Calculated properties

Q: What does rev-vdW-DF2 give for the band of the O-H stretch of weakly hydrogen-bonded OH bonded to Si (one mode per cell) at the reacting site after the step O-H* + Mo(NMe2)4 → O-Mo(NMe2)3* + HNMe2 on (101)-oriented alpha-cristobalite SiO2 with 4.9 Q3 Si-OH surface sites per nm² (1.6 nm² supercell) (remark: such values missed their lab check in r2SCAN+rVV10; the product may have lower forms)?
A: The harmonic wavenumber is 3572 cm^-1.